Calculated properties

RPBE ΔSCF on r²SCAN+rVV10 geometries gives a surface Ru atom (bonded to O and 9 Ru, and to F of the adsorbate; 1.1 Å below the adsorbate-free surface's top heavy atom) beside intact adsorbed MoF6 on Ru(0001), with a quarter layer of O in hcp hollows (2×2) (coverage 0.99 per nm²) (remark: its lab check passed, but had no case like this; partly dissociated, with a bond stretched by over 18%) a Ru 3d5/2 core-level binding energy (CLBE, Fermi-level reference, aligned to one measured peak) of 280.23 eV and a Ru 3d5/2 BE shift from the substrate signal of 0.23 eV.